{"formula": "beta-Ga2O3", "sg": "C2/m", "case": "Mg on Ga's site, charge +1, spin 1, on the Ga site with 6 O at a mean 2.00 Å, about C1 symmetry, nucleus: Ga with 4 O at 1.82 to 1.90 Å, 4.3 Å from the atom with the most spin, mean of 2 alike", "xc": "DD-PBE0 on HSE06 geometries", "remark": "the sign means little, as η is near 1", "⁶⁹Ga quadrupole coupling constant [MHz]": 26.7}
{"formula": "c-silicon", "case": "H interstitial neighboring substitutional Sn, charge -1, atom: Sn with 4 Si at 2.56 to 2.70 Å, part of the defect", "xc": "PBEsol ΔSCF on r2SCAN geometries", "remark": "such values missed their lab check, which had only other elements; one k-point can split like atoms by about 0.3 eV", "Sn 3d core-level shift with respect to Sn_Si in the 0 charge state [eV]": -0.63}
{"formula": "atomic Sc adsorbed on Al/Sc-terminated Al3Sc(111)", "xc": "RPBE//rev-vdW-DF2", "remark": "the same calculation in rev-vdW-DF2 missed its lab check", "E_form relative to bulk Sc [eV]": 0.41}
{"formula": "O2 on S's site in free-standing monolayer GaS", "xc": "rev-vdW-DF2", "remark": "a lower bound, as the guest's own compounds aren't counted; not checked against measurements", "neutral defect formation energy (Ga-rich, O from O2 gas) [eV]": -5.14, "neutral defect formation energy (S-rich, O from O2 gas) [eV]": -3.86}
{"formula": "cleavage of the Si–C bond in SiF3-CH3, a molecular model of low-k organosilicate glass, by the OH⁻ ion in water", "case": "1 further explicit water, etchant at 1 mol/L, associative path", "xc": "LC-ωPBE-D3(BJ)/SMD//B3LYP-D4", "remark": "this method missed its lab check; with so few waters the separated reactants lie too high, so the etchant seems too reactive", "free energy of the pre-reaction complex with respect to the isolated reactants at 25 °C [kJ/mol]": 32.0, "relative Gibbs energy of TS1 (Si-O bond forming and H transfer, 25 °C, separated reactants taken as zero) [kJ/mol]": 36.2, "free energy of the adduct intermediate relative to the isolated reactants at 25 °C [kJ/mol]": -72.9, "Gibbs energy of the second transition state relative to the separated reactants (Si-O forms, Si-C breaks and H transfer, 25 °C) [kJ/mol]": 72.0, "ΔGPC relative to isolated reactants (T = 25 °C) [kJ/mol]": -174.0}
{"formula": "ZrO2 (polar orthorhombic, Pca2_1) with Al on 6.25% of cation sites and O-site vacancies of which 1.56% of O sites are compensating and 3.12% uncompensated", "case": "0 GPa, one Zr30Al2O61 quasirandom supercell, spatially uniform +P to −P switching, tetragonal pathway", "xc": "r2SCAN+rVV10", "remark": "not checked against measurements", "transition-state energy for polarization switching, relative to the initial polar state [meV per formula unit]": 73.6, "energy of the polarization-reversed state with respect to the starting state, for a fixed dopant arrangement [meV per formula unit]": 72.3, "half of the polarisation reversal 2P_s along the c-axis [μC/cm2]": 48.8}
{"formula": "Ge-substituted beta-Ga2O3 (C2/m, Ga-site fraction 1.67%, dopant concentration 6.3×10²⁰ cm⁻³)", "case": "periodically repeated neutral dopants, site with 4 O neighbors and point symmetry m, r2SCAN lattice constants of the pristine host, no SOC", "xc": "LAK on r2SCAN geometries", "remark": "the same calculation in HSE06 missed its lab check; another form is close in energy, and other methods may prefer it", "Burstein–Moss shift of the undoped host at the same electron concentration in the rigid-band approximation [eV]": 0.828, "optical mass m_opt of the unperturbed host bands filled to the same electron concentration [mₑ]": 0.393, "ħω_p (unscreened, undoped host in the RBA, equal electron density) [eV]": 1.49}
{"formula": "GaAs", "sg": "F-43m", "case": "in tension along [100], other stresses relaxed", "xc": "DFT (r2SCAN)", "lowest normal-mode frequency of a small supercell at tensile strain ε = 27.5% (centre-of-mass translations omitted, negative for an unstable mode) [THz]": 1.61}
{"formula": "underdense amorphous InGaZnO4 of density 5.53 g/cm³", "case": "interstitial H (charge 0; as H on metal; nearest metals Zn at 1.8 Å, Zn at 1.8 Å, Zn at 2.8 Å, Ga at 3.1 Å and Ga at 3.1 Å)", "xc": "HSE06 on r2SCAN geometries", "remark": "not checked against measurements; a learned potential made the glass; the structure isn't a minimum in HSE06; this form is never the stable one in HSE06", "second-moment width √M2 of the full In, Ga and H ESR hyperfine envelope [mT]": 14.4, "rms width of the whole ESR spectrum from In, Ga and H hyperfine coupling with the dominant nucleus omitted [mT]": 3.3, "spin PR (fraction of the ~170-atom supercell)": 0.033}
{"formula": "reaction Ti(CH3CH(CH3)OH)(CH3CH(CH3)O)3N* → Ti(CH3CH(CH3)O)3N* + CH3CH(CH3)OH* on N/Ti-terminated TiN(100)", "xc": "harmonic transition-state theory on RPBE//rev-vdW-DF2", "200 °C forward rate constant, log10(k/s⁻¹)": 11.7, "300 °C forward rate constant, log10(k/s⁻¹)": 12.0, "400 °C forward rate constant, log10(k/s⁻¹)": 12.3, "log10(k_rev/s⁻¹) at 300 °C, per site at unit coverages": 9.2}
{"formula": "inward diffusion of N at the Ir(111) surface", "case": "the most weakly bound atom of an adsorbed layer of 10.3 N atoms/nm² (6 per cell), with the others left on the surface, from its most stable site up to 2.15 Å deep to that 2.15 to 4.3 Å deep", "xc": "rev-vdW-DF2", "remark": "not checked against measurements", "overall barrier height excluding zero-point energy [eV]": 2.21, "zero-point energy correction to the barrier [eV]": -0.04, "rate prefactor ν at 300 °C [s⁻¹]": 9.8e+12}
{"formula": "InAs (F-43m) with Zn on 3.7% of the In sites (6.6×10²⁰ cm⁻³)", "case": "periodic array of neutral dopants, at the undoped r2SCAN+rVV10 lattice, no spin-orbit coupling", "xc": "TASK on r2SCAN geometries", "remark": "not checked against measurements", "εv − εF for the undoped host with a jellium background at matched hole concentration [eV]": 0.209}
{"formula": "Pb-doped SiGe (F-43m, 7.3×10²⁰ cm⁻³, 3.12% of Si sites substituted)", "case": "ordered alloy, periodically repeated neutral dopants, lattice constants fixed at the undoped r2SCAN values, no SOC", "xc": "TASK on r2SCAN geometries", "remark": "the same calculation in HSE06 missed its lab check", "calculated change in the gap between the host-like VBM and CBM on doping [eV]": -0.077}
{"formula": "[Fe(CH2N5)(H2O)5]⁺ in aqueous solution", "case": "octahedral, quintet, ligand bound by 1 ring N; ligand, in any protonation state: 5-aminotetrazolate", "xc": "ωB97M-V/SMD//B3LYP-D4 with no outer waters", "Fe–ligand Wiberg bond order (ring N donor)": 0.23, "smallest Fe–O(water) Wiberg bond index (WBI)": 0.14, "highest WBI among the Fe–H2O bonds": 0.16}
{"formula": "beta-Si3N4", "sg": "P63/m", "case": "Pb on Si's site", "xc": "DD-RSH-CAM", "remark": "this charge state isn't settled", "shortest Pb–N separation, defect charge +1 [Å]": 2.01, "displacement of Pb from the lattice site in charge state +1 [Å]": 0.15, "shortest Pb–N separation, defect charge 0 [Å]": 2.03, "displacement of Pb from the lattice site in charge state 0 [Å]": 0.10, "shortest Pb–N separation, defect charge -2 [Å]": 2.21, "displacement of Pb from the lattice site in charge state -2 [Å]": 1.91}
{"formula": "Σ3 asymmetric tilt GB in fcc Rh, (441) plane of one grain facing (225) of the other, tilt axis [1-10]", "xc": "RPBE", "remark": "not checked against measurements", "work of separation [J m⁻²]": 3.64}
{"formula": "first TS in the In-As bond-breaking reaction of HF2⁻(aq) with the InAs model cluster In(OH)2(H2O)-AsH2", "case": "3 further explicit waters, etchant at 1 mol/L, a path on which the metal first binds the new group; at this point: In-F forms", "xc": "B3LYP-D4/C-PCM", "r(In–As_leaving) [Å]": 2.580, "imaginary frequency (absolute value) [cm^-1]": 99, "interatomic distance r(In-F) for the developing bond [Å]": 2.687, "∠(incoming group···central atom–leaving group) [degrees]": 88}
{"formula": "NiSi(111) slab with one Zr atom substituted at the Ni site 1.7 Å below its Ni/Si-terminated surface", "case": "indexed with b < a < c, Zr off-site after relaxation", "xc": "r2SCAN+rVV10 on rescaled rev-vdW-DF2 geometries", "remark": "the same calculation in rev-vdW-DF2 missed its lab check on pure metals; a whole plane shifted sideways, so it may depend on the slab's size; metastable, as a structure with a displaced host atom lies lower", "Zr-on-Ni substitutional formation energy E_form with chemical potentials from the elemental solids (Ni ferromagnetic) [eV]": 0.63}
{"formula": "MoH adsorbed on Mo/N-terminated β-Mo2N(001)", "xc": "r2SCAN+rVV10//rev-vdW-DF2", "remark": "the same calculation in rev-vdW-DF2 missed its lab check", "ΔE_form with Mo(s) and H2(g) as reference states [eV]": 1.46}
{"formula": "isolated Ru adatom on 2 ML of pseudomorphic Ag on Mo(110)", "xc": "transition-state theory on PBEsol with r2SCAN+rVV10's prefactor", "remark": "not checked against measurements; the added element's arrangement is assumed; the prefactor is assumed, and may be tenfold off", "exchange rate per path with a surface atom at 25 °C [s⁻¹]": 0.058, "exchange rate per path with a surface atom at 100 °C [s⁻¹]": 34, "exchange rate per path with a surface atom at 250 °C [s⁻¹]": 47000, "exchange rate per path with a surface atom at 400 °C [s⁻¹]": 2.6e+06}
{"formula": "gas-phase ion-pair dissociation e⁻ + InCl(NH3) → In(NH3)⁺ + Cl⁻ + e⁻", "xc": "CCSD(T)//ωB97X-D3(BJ)", "remark": "not checked against measurements", "thermochemical threshold at 0 K [eV]": 5.92}
{"formula": "gas-phase dissociation Mo(NtBu)H → Mo(NtBu) + H", "xc": "PBE0-D3(BJ)//ωB97X-D3(BJ)", "remark": "not checked against measurements; a ground state's spin is unsure", "D_0 [eV]": 3.18}
{"formula": "pristine Co(0001)", "case": "ordered monolayer of the carboxylic acid C12H24O2 (R-COOH → RCOO* + ½ H2, R = undecyl), packing density 5.44 molecules/nm², 2 per supercell", "xc": "rev-vdW-DF2", "remark": "not checked against measurements; uncertain by about 0.2 μB", "adsorption-induced change in the spin magnetic moment of the ferromagnetic slab [μB per molecule]": -0.1}
{"formula": "amorphous SiO2 surface with 4.1 fluorine atoms per square nanometer", "case": "etch step (*O)2SiF2 + CHF3(g) → (*O)SiF3 + *OCHF2 (CHF3 breaking the Si-O back bond), cleavage of the 1.61 Å bond of the Si initially coordinated by F at 1.56 and 1.58 Å and O at 1.60 and 1.61 Å, cell area 1.45 nm²", "xc": "r2SCAN+rVV10", "remark": "one patch of a glass that a learned potential made; one site of one small amorphous model; the surface is metastable, as it has a lower form; charges from the smooth valence density", "QTAIM charge of the reacting O atom in the transition state [e]": -1.59, "QTAIM charge of the reacting Si atom in the transition state [e]": 3.29, "QTAIM charge of the reacting C atom in the transition state [e]": 1.67, "QTAIM charge of the reacting F atom in the transition state [e]": -0.81}